DFT results

Calculations on Ti2Nb3Cu2 (I4/mmm) (spin-orbit: if heavy) with isotropic Eliashberg theory in r2SCAN yield an isotropic Migdal–Eliashberg critical temperature of 8.9 K.

With r2SCAN+rVV10, we obtain for Bi4Rb4O11F (I4/mmm, No. 139) a plasma frequency for light polarized along a of 3.05 eV, a plasma frequency ω_p along b of 3.05 eV, an intraband plasma frequency for c-axis polarisation of 2.79 eV and a largest principal plasma frequency of 3.05 eV.

With phonons alone in r2SCAN, at 300 K, we obtain for Al9Ni6ScTb2 (P6/mmm, No. 191) a r2SCAN electron mean free path at 300 K of 8.8 nm.

With PBEsol, we obtain for perovskite NiLiH3 a magnetic moment of 0.00 μB/atom.

With r²SCAN, we obtain for InBiSrBaO6 (P21, No. 4) a theoretical band gap E_g of 1.15 eV.

With r2SCAN+U, we obtain for Mg4TiO5 (P2/c) a formation energy per atom of -2.93 eV atom⁻¹.

In experiments on SnZnP2 (I-42d), the band gap is 1.45 eV (chalcopyrite, 300 K, direct, undoped). With G0W0 with spin-orbit coupling, we obtain for chalcopyrite-type SnZnP2 a theoretical band gap E_g of 1.64 eV.

Calculations on AlBe16Pd4Li3 (I-42m, No. 121) with phonons alone in r2SCAN, at 300 K yield an electron MFP at 300 K (r²SCAN, incl. SOC correction if any) of 14.0 nm and a phonon contribution to the electrical resistivity at 300 K of 14.91 micro-ohm cm.

In experiments on GaN (P63mc), the density is 6.095 g/cm³ and the cohesive energy is 203 kcal/mol (wurtzite). Calculations on GaN with r²SCAN yield a ρ of 6.09 g/cm³, an E_compound − E_competing phases of -625 meV atom⁻¹ and an energy of cohesion of 4.44 eV atom⁻¹.

Calculations on Zr2HfMgY2Li2N7 (R3m, No. 160) with r²SCAN yield a cell volume per atom of 11.8 Å^3/atom.

When Al2O3 (α, R-3c) is measured, the band gap is 8.7 eV (single crystal). With r²SCAN, we obtain for Al2O3 (Cmcm, No. 63) a theoretical band gap E_g of 4.48 eV.

Calculations on Mo4ZrZn2N8 (P2/c, No. 13) with HSE06 yield a theoretical direct band gap of 1.67 eV.